Calculated properties

| Compound | Space group | System | Theory | Lattice constant a [Å] | Lattice constant c [Å] | Density [g/cm³] | Mean distance to the nearest neighbour [Å] | Shortest distance from Ag to its first shell of neighbours [Å] | Longest distance from Ag to its first shell of neighbours [Å] |
|---|---|---|---|---|---|---|---|---|---|
| AgCu7 | P-6m2 | external pressure of 9 GPa | r²SCAN | 4.038 | 7.186 | 9.043 | 2.323 | 2.331 | 2.644 |